Simulation summary

[HISS] YIn7 (space group Fm-3m), neutral In vacancy (next to 10 In and 2 Y), 32-atom cell: density of states within about 0.4 eV of the Fermi level = 0.429 states/eV per atom
[DFT (LDA)] monoclinic ZrTeSe4 (space group C2/m, #12): calculated widest gap near the Fermi level = 0.488 eV, calculated gap between filled and empty levels = 0.488 eV
[hybrid DFT (HSE06)] orthorhombic Sc3Se (space group Cmcm, #63), (001) surface plane, 8.5 Å thin film: calculated band gap = 0.00 eV
[r²SCAN+D3(BJ)-ATM] monoclinic Au3Sn2Sb (space group C2/c, #15), (010) surface plane, 8.5 Å thin film: calculated band gap = 0.00 eV
[WC] AuAg4Al (space group Cmmm), (010) surface, 12.5 Å film: surface energy = 1.29 J/m²
[DFT (r2SCAN)] cubic CaF2 (space group Fm-3m, #225), (311) surface plane, 16.3 Å thin film: electron affinity = 1.06 eV
[HISS] V4MoMn5 (space group P4/mmm), (110) surface, 4.0 Å film: work function = 4.59 eV
[DFT-PBEsol] rhombohedral CsTcF6 (space group R-3m, #166): reflectance at 589 nm = 8.054 %, refractive index at 589 nm = 1.792, extinction coefficient at 589 nm = 0.001, refractive index at 193 nm = 1.544, extinction coefficient at 193 nm = 0.014
[rVV10] monoclinic ZrNbSn2S8 (space group Pm, #6), Sn-site Al (Al_Sn) (site 2 of 2), on 1 of 8 sublattice sites (remark: doubtful): substitution energy = -1.38 eV
[r²SCAN+SOC] orthorhombic Nb6Mo5Ge (space group Immm, #71), (001) surface plane, 13.5 Å thin film: density of states within about 0.2 eV of the Fermi level = 0.756 states/eV per atom
[DFT (r2SCAN)] orthorhombic Nb8Sn3AuC4 (space group Imm2, #44) (remark: doubtful): energy of mixing from Nb2AuC and Nb2SnC in the P63/mmc structure = -8.862 meV/atom
[DFT-PBEsol] BaPt4Ge12 (space group Im-3), Zn substituting for Pt, 1 in 8: density of states within about 0.4 eV of the Fermi level = 0.457 states/eV per atom
[PET-OMat-S (machine-learned potential)] monoclinic VTe2, sheet, 1-layer slab (remark: doubtful: it includes the strain energy of another functional's geometry): formation energy = -0.32 eV per atom
[DFT (r2SCAN)] ZrSnSe4, neutral Se vacancy (site 1 of 3) in a sheet, 36-atom cell: height between the outermost atoms = 4.448 Å, mean outward shift of the defect site's first shell of neighbours = 0.231 Å, largest shift of a host atom = 0.254 Å
[DFT-PBEsol] monoclinic InGa5P6 (space group P2, #3), neutral P-site vacancy (V_P) (next to 3 Ga and 1 In), periodic cell with 24 atoms: calculated gap between filled and empty levels = 0.000 eV
[DFT-PBEsol] NpSbTe (space group P4/nmm), neutral Te vacancy, 24-atom cell: density of states within about 0.4 eV of the Fermi level = 2.406 states/eV per atom, spin polarisation near the Fermi level = 90.06 %, net spin moment of the cell = 31.42 μB, largest spin moment on one atom = 3.701 μB
[DFT-PBEsol] hexagonal NpIrSn (space group P-62m, #189), Sn-site Si (Si_Sn), on 1 of 9 sublattice sites: substitution energy = -0.48 eV
[DFT-PBEsol] tetragonal Ta4Nb3W (space group P4/mmm, #123), neutral W-site vacancy (V_W), 32-atom supercell, elemental reference states: formation energy = 3.06 eV
[TPSS] tetragonal Mg7Al (space group I4/mmm, #139), neutral Mg interstitial (Mg_i), 40-atom host supercell, Al-rich regime (remark: doubtful: it includes the strain energy of another functional's geometry): formation energy = 1.80 eV
[hybrid DFT (HSE06)] monoclinic CuIrS2 (space group P2_1/m, #11), (100) surface plane, 11.8 Å thin film: electron affinity = 4.12 eV
[DFT (LDA)] hexagonal Mg14GaSn (space group P-6m2, #187), neutral antisite Ga on the Mg sublattice (Ga_Mg) (next to 2 Ga and 10 Mg), 32-atom supercell, elemental reference states (remark: doubtful: it includes the strain energy of another functional's geometry): formation energy = -0.07 eV
[DFT (r2SCAN)] orthorhombic Co5Pt6Ni (space group Immm, #71), (001) surface plane, 11.3 Å thin film: density of states within about 0.2 eV of the Fermi level = 0.806 states/eV per atom, spin polarisation near the Fermi level = -54.60 %, largest spin moment on one atom = 2.243 μB
[TASK] cubic Sc4C3 (space group I-43d, #220), C-site As (As_C), on 1 of 12 sublattice sites (remark: doubtful): net spin moment of the cell = 0.407 μB, largest spin moment on one atom = 0.043 μB
[DFT (r2SCAN)] monoclinic MgZrTiO5 (space group Cm, #8), neutral Zr-site vacancy (V_Zr) (site 2 of 2), periodic cell with 48 atoms: mean outward shift of the defect site's first shell of neighbours = 0.135 Å, largest shift of a host atom = 0.309 Å